DFT results

- Y4InN3 [P63/mmc], (10-12) surface: DFT (r2SCAN) work function 2.85 eV
- orthorhombic La-Pd-Pt compound LaPd3Pt2(010) [#65]: DFT (r2SCAN) work function 2.97 eV
- orthorhombic strontium iridium oxide (SrIr2O6) [#62], (001)-oriented surface: DFT (r2SCAN) work function 5.16 eV
- hexagonal SnNi3(11-20), no spin: DFT (r2SCAN) work function 4.26 eV
- cubic yttrium palladium sulfide (YPd3S4) [#223], (111)-oriented surface: r2SCAN+rVV10 work function 4.73 eV
- Ni2Be [I4/mmm], (103) surface: DFT (r2SCAN) work function 5.14 eV
- orthorhombic La-Ir-Cu compound La2IrCu3(101) [#69]: DFT (r2SCAN) work function 2.72 eV
- orthorhombic Sr-Mg-Ag compound SrMg4Ag(011) [#63]: DFT (r2SCAN) work function 3.05 eV
- orthorhombic Mn2LaPN(112) [#63]: DFT (r2SCAN) work function 3.05 eV
- tetragonal Sc-Mn-Pt compound ScMnPt6(111) [#123]: DFT (r2SCAN) work function 4.62 eV
- monoclinic hafnium zirconium nitride (Hf5ZrN4) [#12], (401)-oriented surface: DFT (r2SCAN) work function 3.56 eV
- PuFeAl4 [Pmma], (211) surface: DFT (r2SCAN) work function 4.05 eV
- tetragonal Ta-Ir-Al compound TaIr3Al2(103) [#123]: DFT (r2SCAN) work function 5.06 eV
- orthorhombic Ca-Pd-Bi compound CaPdBi(101) [#62]: r2SCAN+rVV10 work function 3.26 eV
- cubic Li-Ag-Sn compound Li2AgSn(210) [#216]: DFT (r2SCAN) work function 3.81 eV
- tetragonal La-Zn-Al compound LaZn2Al2(112) [#139]: DFT (r2SCAN) work function 3.67 eV